At the DFT (LDA) level, cubic ZrTe2 (zirconium(IV) telluride) (space group Pa-3, no. 205) shows a relative energy (octahedral 1T polymorph taken as zero) of 306.2 meV atom⁻¹, a G_VRH of 21.34 GPa, a Young's modulus (Voigt–Reuss–Hill average) of 58.42 GPa, a Poisson's ratio from the Hill-averaged bulk and shear moduli of 0.369, a polycrystalline longitudinal sound velocity of 3.935 km s⁻¹ and a transverse acoustic velocity vT in polycrystalline form of 1.794 km s⁻¹.